Rh on Mo's site in free-standing monolayer 2H-MoS2
functional: r2SCAN+rVV10
lowest-energy charge state for a mid-gap Fermi level: 0.00 e

V_S–N_S vacancy–substitution complex, coplanar, in isolated monolayer 2H-WS2
functional: HSE06
lowest-energy charge state for a mid-gap Fermi level: -1 e
upper limit of the stable charge-state range: 0.00 e
stable charge state, min.: -1 e

H adatom on free-standing monolayer h-BN
functional: HSE06
lowest-energy charge state for a mid-gap Fermi level: 0.00 e
upper limit of the stable charge-state range: 1 e
stable charge state, min.: -1 e

complex of Zr_W and a nearby H adatom in unsupported monolayer 2H-WSe2
functional: HSE06
lowest-energy charge state for a mid-gap Fermi level: -1 e
upper limit of the stable charge-state range: 0.00 e
stable charge state, min.: -1 e